Simulation summary

r²SCAN+rVV10//rev-vdW-DF2 gives Mo(CO)₅* → Mo(CO)₄* + CO* on Si-terminated Mo₅Si₃(110) (remark: the same calculation in rev-vdW-DF2 missed its lab check; a ligand is bound by another atom than usual) an activation barrier from the adsorbed reactant of 0.81 eV.